Calculated properties

According to DFT (r2SCAN), the (110) facet of Sc4ZrN5 [I4/mmm] has a surface energy per unit area of 1.44 J/m2.
According to an optimally tuned hybrid (PBE-based, with a spin-orbit correction), Sr2SiS4 [P21/m] has a calculated optimally tuned hybrid-functional separation between the lowest direct gap and the fundamental gap of 0.21 eV.
According to DFT (r2SCAN), Fe5Co3 [Im-3m] has a γ (most stable face and termination) of 2.69 J/m2 and a Φ (lowest-energy face, lowest-energy termination) of 4.94 eV.
According to r2SCAN+rVV10, the (10-10) surface of Cd2TeS [P3m1] has a surface energy per unit area of 0.35 J/m2.